Calculated properties

Calculations on orthorhombic Ba2Nb2O7 [Ima2, No. 46] with a learned potential, harmonic, on a structure that the potential relaxed and DFT didn't yield a lowest optical phonon at Γ (negative if imaginary) by a learned potential of 45 cm⁻¹, a highest phonon at Γ without the LO shift by a learned potential of 854 cm⁻¹, a lowest phonon among the waves that double the cell (negative if imaginary) by a learned potential of 42 cm⁻¹, a most imaginary phonon (negative, or 0 if there is none) by a learned potential of 0 cm⁻¹, a top of the phonon spectrum by a learned potential of 880 cm⁻¹ and a mean phonon frequency by a learned potential of 327 cm⁻¹.
Calculations on tetragonal ScTi4N5 [I4/mmm, No. 139] with r²SCAN yield an energy of formation of -2.0 eV/atom.